First-principles data

At the r²SCAN level, the rubidium copper palladium sulfide RbCuPdS5 (space group P21/m) shows an electronic permittivity by r2SCAN of 7.26.
At the r²SCAN level, Cd2TeSe (space group I-42d) shows an electronic permittivity by r2SCAN of 7.08.